Simulation summary

Ba3 Pd2 Sb4 (space group C2/m) was studied in r²SCAN+rVV10, where its imaginary part of the interband dielectric function at 0.5 eV equals 29, its imaginary part of the interband dielectric function at 0.75 eV equals 25, its imaginary part of the interband dielectric function at 1 eV equals 23, its imaginary part of the interband dielectric function at 1.25 eV equals 18, its imaginary part of the interband dielectric function at 1.5 eV equals 18 and its imaginary part of the interband dielectric function at 2 eV equals 11.
Ca1 Ge1 In1 (space group C2/m) was studied in DFT (r2SCAN), where its CIE 1976 lightness equals 80, its CIELAB a* (+ red, − green) equals 3, its CIELAB b* equals 0.00 and its CIELAB chroma equals 3.